Calculated properties

When Ta5Mo3 (space group C2/m) is calculated with r²SCAN, the average Bader volume per Ta atom is 16.6 Å^3 and the average Bader volume per Mo atom is 17.6 Å^3.
When Ba2Ta5O9 (space group P4/mmm) is calculated with r²SCAN, the average Bader volume per Ba atom is 21.5 Å^3, the average Bader volume per Ta atom is 12.0 Å^3 and the average Bader volume per O atom is 12.1 Å^3.
We ran r2SCAN+rVV10 on InSbSe (space group Cm) and found that its average Bader volume per In atom is 22.0 Å^3, its average Bader volume per Sb atom is 33.1 Å^3 and its average Bader volume per Se atom is 33.3 Å^3.
We ran r2SCAN+rVV10 on BaPbSnBr6 (space group P42nm) and found that its average Bader volume per Ba atom is 28.7 Å^3, its average Bader volume per Pb atom is 25.6 Å^3, its average Bader volume per Sn atom is 23.6 Å^3 and its average Bader volume per Br atom is 43.6 Å^3.
When RbNiThS3 (space group Cmcm) is calculated with r2SCAN+rVV10, the average Bader volume per Rb atom is 27.0 Å^3, the average Bader volume per Ni atom is 13.7 Å^3, the average Bader volume per Th atom is 20.6 Å^3 and the average Bader volume per S atom is 30.4 Å^3.
We ran r²SCAN on Ba2Ir3AgSn4 (space group P-4m2) and found that its average Bader volume per Ba atom is 25.2 Å^3, its average Bader volume per Ir atom is 27.4 Å^3, its average Bader volume per Ag atom is 21.4 Å^3 and its average Bader volume per Sn atom is 21.7 Å^3.
We ran r²SCAN on Mg5In5Ga2 (space group C2/m) and found that its average Bader volume per Mg atom is 8.3 Å^3, its average Bader volume per In atom is 33.9 Å^3 and its average Bader volume per Ga atom is 26.7 Å^3.
We ran r2SCAN+rVV10 on RbReH2Cl8 (space group P-1) and found that its average Bader volume per Rb atom is 28.5 Å^3, its average Bader volume per Re atom is 12.3 Å^3, its average Bader volume per H atom is 3.7 Å^3 and its average Bader volume per Cl atom is 30.0 Å^3.
We ran r²SCAN on Ag2In2GeS6 (space group Cc) and found that its average Bader volume per Ag atom is 21.9 Å^3, its average Bader volume per In atom is 18.2 Å^3, its average Bader volume per Ge atom is 12.1 Å^3 and its average Bader volume per S atom is 27.9 Å^3.
When FrFeI3 (space group C2/c) is calculated with r2SCAN+U+rVV10, the average Bader volume per Fr atom is 44.3 Å^3, the average Bader volume per Fe atom is 13.1 Å^3 and the average Bader volume per I atom is 46.3 Å^3.
When Hf3Ir2CuAl3 (space group P-62m) is calculated with r²SCAN, the average Bader volume per Hf atom is 13.4 Å^3, the average Bader volume per Ir atom is 28.5 Å^3, the average Bader volume per Cu atom is 24.0 Å^3 and the average Bader volume per Al atom is 9.7 Å^3.
We ran r²SCAN on monopotassium phosphoramidate (KPO3NH3) (space group P21/c) and found that its average Bader volume per K atom is 19.8 Å^3, its average Bader volume per P atom is 3.2 Å^3, its average Bader volume per O atom is 18.6 Å^3, its average Bader volume per N atom is 14.8 Å^3 and its average Bader volume per H atom is 2.4 Å^3.
When Li3Ni2RuO6 (space group C2/m) is calculated with r2SCAN+U, the average Bader volume per Li atom is 3.0 Å^3, the average Bader volume per Ni atom is 8.4 Å^3, the average Bader volume per Ru atom is 9.6 Å^3 and the average Bader volume per O atom is 12.2 Å^3.
We ran r²SCAN on Ca6Si2Sb (space group Immm) and found that its average Bader volume per Ca atom is 17.8 Å^3, its average Bader volume per Si atom is 38.9 Å^3 and its average Bader volume per Sb atom is 60.2 Å^3.
When CuSiP2 (space group I-42d) is calculated with r²SCAN, the average Bader volume per Cu atom is 13.8 Å^3, the average Bader volume per Si atom is 9.3 Å^3 and the average Bader volume per P atom is 23.9 Å^3.
We ran r²SCAN on Ba2Sn (space group Fm-3m) and found that its average Bader volume per Ba atom is 37.3 Å^3 and its average Bader volume per Sn atom is 74.9 Å^3.
We ran r²SCAN on Ti6IrAl (space group Amm2) and found that its average Bader volume per Ti atom is 13.4 Å^3, its average Bader volume per Ir atom is 29.2 Å^3 and its average Bader volume per Al atom is 20.6 Å^3.
When C2H8N2O3 (space group Pna21) is calculated with r2SCAN+rVV10, the average Bader volume per C atom is 9.5 Å^3, the average Bader volume per H atom is 5.2 Å^3, the average Bader volume per O atom is 16.0 Å^3 and the average Bader volume per N atom is 8.1 Å^3.
We ran r2SCAN+rVV10 on SrSb2O4 (space group C2/m) and found that its average Bader volume per Sr atom is 16.8 Å^3, its average Bader volume per Sb atom is 23.6 Å^3 and its average Bader volume per O atom is 15.5 Å^3.
We ran r²SCAN on ZrIr7 (space group Fm-3m) and found that its average Bader volume per Zr atom is 10.6 Å^3 and its average Bader volume per Ir atom is 15.4 Å^3.
We ran r²SCAN on Ca3Cu3Zn (space group Cmcm) and found that its average Bader volume per Ca atom is 15.8 Å^3, its average Bader volume per Cu atom is 26.1 Å^3 and its average Bader volume per Zn atom is 24.8 Å^3.
We ran r²SCAN on CaRh2 (space group P63/mmc) and found that its average Bader volume per Ca atom is 12.6 Å^3 and its average Bader volume per Rh atom is 20.0 Å^3.
We ran r²SCAN on ScGaSi (space group Cmcm) and found that its average Bader volume per Sc atom is 11.1 Å^3, its average Bader volume per Ga atom is 19.7 Å^3 and its average Bader volume per Si atom is 21.6 Å^3.
When Zr2AuC (space group Cmcm) is calculated with r²SCAN, the average Bader volume per Zr atom is 13.7 Å^3, the average Bader volume per Au atom is 24.6 Å^3 and the average Bader volume per C atom is 14.6 Å^3.